First-principles data

r²SCAN molecular dynamics predicts that one impact of a neutral 5 eV H atom on adsorbate-free monoclinic HfO2(-111) (0° off-normal, 0 K slab, initial line of flight 0.80 Å from O (z = 1.2 Å) and 1.59 Å from Hf (z = 1.2 Å), depth z positive into the slab from the outermost host atom) (remark: the total energy wasn't well conserved; one trajectory, not a mean) has a projectile's kinetic energy 235.2 fs into the simulation of 0.33 eV.